With r2SCAN meta-GGA, we obtain for Ca2IrPdZn (100) (Imm2) (6.2 Å thick layer) (remark: doubtful) an electronic density of states near the Fermi level (within about 0.2 eV) of 0.607 states/eV per atom. With PET-OMat-S (machine-learned potential), we obtain for NiCu4 (I4/m) a cell volume per atom of 11.5 A^3/atom. With v2-sregTM, we obtain for a neutral H interstitial defect in Zr4AuSnC2 (P-6m2) (32-site supercell) an electronic density of states near the Fermi level (within about 0.4 eV) of 0.510 states/eV per atom. With HSE06 hybrid DFT, we obtain for the (110) surface of Pd5Ge (C2/m) (13.3 Å film) a calculated band gap E_g of 0.00 eV. Calculations on Cd3Zn3S4Se2 (100) (C2) (12.1 Å thick layer) with EV93 yield an ionization potential of 5.61 eV. With GGA-PBEsol, we obtain for a neutral Nb-on-Hf antisite in Hf2NbAl (P4/mmm) (32-site supercell) an electronic density of states near the Fermi level (within about 0.4 eV) of 0.954 states/eV per atom. Calculations on In substituting for Au (site 3 of 4) in Au4Ga3Sb3 (P3m1) (1 in 12) with r2SCAN meta-GGA yield an electronic density of states near the Fermi level (within about 0.4 eV) of 0.356 states/eV per atom. With PET-OMat-S (machine-learned potential), we obtain for Cd substituting for Ga (next to 12 Fe and 2 Ga) in Fe13Ga3 (Amm2) (1 in 6) a substitutional energy of 1.78 eV. With r2SCAN meta-GGA, we obtain for the neutral Ca self-interstitial in ordered Sr0.25Ca0.75Au (P4/mmm) (32-site supercell) a displacement d_max of the most displaced host atom of 1.335 Å. With SevenNet-l3i5 (machine-learned potential), we obtain for Mg2Zn3Se4Te (R3m) a bulk modulus B of 47 GPa. With r²SCAN+rVV10, we obtain for GeO2 (001) (C2/m) (19.6 Å thick layer) (remark: doubtful: the cell isn't fully relaxed) a surface energy γ of 0.94 J/m2. With HSE06 hybrid DFT, we obtain for Ca2AuGa (010) (Amm2) (4.1 Å thick layer) a vacuum work function of 2.44 eV. Calculations on Nb4InTe4Se4 (F-43m) with r²SCAN+D3(BJ)-ATM yield a calculated band gap E_g of 0.00 eV. With HISS+SOC, we obtain for C54-TiSi2 an electronic density of states near the Fermi level (within about 0.4 eV) of 0.272 states/eV per atom. Calculations on a neutral Pd-on-Ca antisite in Ca2Ir3PdGe4 (P-4m2) (30-atom cell, chemical potentials of the pure elements) with PET-MAD-S 1.6 (machine-learned potential) yield an energy of formation of 2.75 eV. Calculations on a Zn atom occupying a B lattice site (next to 1 F and 3 O) in BiB2O4F (P32) (substituted fraction x = 1/6) with r²SCAN+D3(BJ) yield a net spin magnetisation per cell of 1 μB and a largest local spin magnetic moment μ_spin of 0.409 μB. Calculations on Ta4V3C7 (R-3m) with PBEsol+DMFT yield a largest long-lived d-shell local moment in the paramagnetic state of 0.193 μB and a largest instantaneous d-shell moment m_inst of 1.762 μB. With r2SCAN meta-GGA, we obtain for HfZrInAl (P4mm) a cell length a of 3.054 Å and a c lattice constant of 8.690 Å. With HSE06 hybrid DFT, we obtain for La2Sc2Sb2P (100) (I4/mmm) (4.8 Å thick layer) a calculated band gap E_g of 0.00 eV. With DFT-LDA, we obtain for Ni2GeO4 (Fd-3m) a largest local spin magnetic moment μ_spin of 1.528 μB. Experiment gives it an ordered moment of 2.2 μB (spinel, for Ni, neutron diffraction). With SCAN, we obtain for a Mg atom occupying a Sc lattice site in NiAs-type ScTe (doped with 25% magnesium) an electronic density of states near the Fermi level (within about 0.4 eV) of 0.635 states/eV per atom. With PET-OMat-S (machine-learned potential), we obtain for Sc4Pd2AuGa (R-3m) a stiffness matrix element C44 of 26.50 GPa, a polycrystalline Poisson's ratio ν (Hill average) of 0.368, a longitudinal wave velocity of the polycrystalline aggregate of 4.308 km/s, a transverse sound velocity v_t of the polycrystalline aggregate of 1.966 km/s and a Debye temperature from elastic wave velocities of 247.7 K. With HSE06 hybrid DFT, we obtain for the (001) surface of FePd3Cu (Cmcm) (5.8 Å film) a calculated band gap E_g of 0.00 eV. With r2SCAN meta-GGA, we obtain for a Ga atom occupying an Al lattice site (site 6 of 6) in Al6N2P3As (Cm) (substituted fraction x = 1/18) a cell length a of 13.58 Å, a unit-cell parameter b of 3.626 Å, a c lattice constant of 8.492 Å, an avg. dopant–NN distance of 1.999 Å and a relative variation of the volume per atom of 0.077 %.